DFT results

With r²SCAN0, we obtain for monoclinic InCu2BSe4 in C2 a lowest photon energy hν with α ≥ 10 μm⁻¹ of 3.458 eV, a spectral reflectance at 589 nm of 22.78 %, a refractive index n (λ = 589 nm) of 2.826, a k (589 nm) of 0.000, a refractive index n (λ = 193 nm) of 2.953 and a k (193 nm) of 1.153.
With r2SCAN, we obtain for Rb3ReO4 in Imm2 (+1.2% uniaxial strain along [001]) a lowest photon energy hν with α ≥ 10 μm⁻¹ of 3.284 eV, a spectral reflectance at 589 nm of 12.88 %, a refractive index n (λ = 589 nm) of 2.119, a k (589 nm) of 0.028, a refractive index n (λ = 193 nm) of 1.287 and a k (193 nm) of 0.669.